Computed values

With r2SCAN+rVV10, we obtain for Bi₄SeS₅ (space group No. 12) an energy above the ground-state hull of 102 meV atom⁻¹, a cohesive energy (E_coh) of 3.18 eV atom⁻¹, a ρ_calc of 6.36 g/cm^3 and a formation energy with SOC of -0.228 eV atom⁻¹.
Calculations on a Sn-on-Ca antisite in Ca₂SnO₄ (space group No. 74) (site 4a at 0 0 0, in the growth that favours it most) with r2SCAN with HSE06 band edges (remark: further charges may be stable) yield a defect formation energy with EF halfway between the VBM and CBM of -1.61 eV.
With r2SCAN meta-GGA, we obtain for the (001) facet of orthorhombic BaZn₂As₂ (terminated by As over Zn) an outward shift δz of outer As atoms with respect to mid-slab of 0.08 Å.
With r2SCAN with HSE06 band edges, we obtain for As on Se's site in RhPSe (space group P213) (in the growth that favours it most) a defect formation energy with EF halfway between the VBM and CBM of 0.28 eV.
With HSE06 hybrid DFT, we obtain for La on Sr's site in Sr6TiO8 (space group Fm-3m) (remark: further charges may be stable) a trap level Et − Ev (+/0) of 3.95 eV and a trap depth Ec − Et (+/0) of 0.80 eV.
Calculations on the (001) facet of HfTiPd₂Cu₂In₂ (space group No. 115) (terminated by half a plane of PdCu over TiIn) with r2SCAN meta-GGA yield a WF of 4.40 eV.
With r2SCAN meta-GGA, we obtain for a neutral Nb vacancy in Nb₂B₃ (space group No. 63) (site 4c at 0 0.07 0.25, Nb-rich) an E_f of 2.58 eV.
With r2SCAN meta-GGA, we obtain for the (110) facet of cubic Rb₂TiF₆ (space group No. 225) (terminated by 2 F over Rb₂TiF₂) a calculated band gap energy at the crystal face of 5.32 eV.
With r2SCAN with HSE06 band edges, we obtain for a Ga vacancy in GaP (in the growth that favours it most) (remark: further charges may be stable) a defect formation energy with EF halfway between the VBM and CBM of 2.88 eV.
With r2SCAN meta-GGA, we obtain for the (001) facet of Pd₅HgSe (space group No. 123) (terminated by half a plane of Se over 2 Pd) an isotropic part of the surface stress tensor (positive for tension) of 1.6 N/m.
Calculations on the (101) surface of MgGa2SnAs4 (space group I-42m) (ending in As over Ga, As and Mg, from the bulk band edges) with HSE06 hybrid DFT yield an ionization potential (IP) of 5.52 eV.
With HSE06 hybrid DFT, we obtain for Na on Zn's site next to Na on Zn's site in zinc-blende ZnS (space group F-43m) a total magnetisation (charge state 0) of 0 Bohr magnetons and a total magnetisation (charge state -2) of 0 Bohr magnetons.